DFT results

PET-OMAD-S (machine-learned potential) gives GaB2P3 (P3m1) a G_VRH of 62.47 GPa, an E_VRH of 160.3 GPa, a C11 of 219.0 GPa, a C12 of 61.71 GPa, a C13 of 71.98 GPa and a C33 of 264.4 GPa. DFT-PBEsol predicts that GaBNP (P3m1) (under biaxial strain of +3% in the (0001) plane) has a G_VRH of 109.9 GPa, an E_VRH of 258.8 GPa, a C11 of 288.9 GPa, a C12 of 43.94 GPa and a C13 of 37.44 GPa. DFT-PBEsol predicts that TlBiSe2 (R-3m) has a G_VRH of 22.88 GPa, an E_VRH of 58.23 GPa, a C11 of 79.25 GPa, a C12 of 22.93 GPa, a C13 of 31.93 GPa and a C33 of 54.87 GPa. DFT-PBEsol predicts that hexagonal diamond elemental silicon (P6_3/mmc) (under biaxial strain of +1% in the (0001) plane) has a G_VRH of 60.19 GPa, an E_VRH of 146.8 GPa, a C11 of 177.0 GPa, a C12 of 47.30 GPa and a C13 of 32.95 GPa. In the lab, unstrained Si (Fd-3m) shows a shear modulus of 64.1 GPa and a Young's modulus of 160 GPa (300 K, nominal value). PET-MAD-S 1.6 (machine-learned potential) gives vacancy-ordered double perovskite cesium hexaiodoplatinate(IV) a G_VRH of 5.86 GPa, an E_VRH of 14.52 GPa, a C11 of 14.83 GPa, a C12 of 6.54 GPa, a C44 of 7.38 GPa and a νH of 0.240. MACE-MPA-0 (machine-learned potential) gives PtAlCu2 intermetallic (I-4m2) a G_VRH of 51.99 GPa, an E_VRH of 140.6 GPa, a C11 of 210.3 GPa, a C12 of 122.3 GPa, a C13 of 145.0 GPa and a C33 of 181.7 GPa. DFT-PBEsol predicts that the yttrium gallium nitride YGaN2 (P3m1) has a G_VRH of 37.25 GPa, an E_VRH of 102.0 GPa, a C11 of 188.1 GPa, a C12 of 91.76 GPa and a C13 of 106.7 GPa. PET-OMAD-S (machine-learned potential) predicts that CaCdC2O6 (R-3) has a G_VRH of 32.70 GPa, an E_VRH of 87.48 GPa, a maximum zone-centre vibrational frequency of the computational cell of 1391 cm⁻¹, an enthalpy of mixing ΔH_mix from the R-3c end members CaCO3 and CdCO3 of -2.249 meV per atom, a νH of 0.338 and a polycrystalline longitudinal elastic wave velocity vl of 5.895 km s⁻¹. PET-MAD-S 1.6 (machine-learned potential) predicts that the beryllium mercury sulfide BeHgS2 (P3m1) has a G_VRH of 29.35 GPa, an E_VRH of 77.00 GPa, a C11 of 93.01 GPa, a C12 of 45.40 GPa, a C13 of 44.52 GPa and a C33 of 182.8 GPa. PET-OMat-S (machine-learned potential) predicts that ordered Ti0.5Hf0.5C (P4/mmm) has a G_VRH of 159.8 GPa, an E_VRH of 390.2 GPa, a C11 of 444.5 GPa, a C12 of 145.4 GPa, a C13 of 110.0 GPa and a C33 of 478.5 GPa. DFT-PBEsol predicts that rock-salt calcium monoselenide (Fm-3m) (+2% strain applied along the [001] axis) has a G_VRH of 33.86 GPa, an E_VRH of 82.63 GPa, an elastic strain energy of 3.040 meV per atom, a uniaxial stress (+ tensile, − compressive) of 2.035 GPa and a νH of 0.220. PET-OMat-S (machine-learned potential) predicts that TaVWC2 (R3m) has a G_VRH of 137.3 GPa, an E_VRH of 352.0 GPa, a C11 of 458.6 GPa, a C12 of 142.2 GPa, a C13 of 192.3 GPa and a C33 of 450.9 GPa.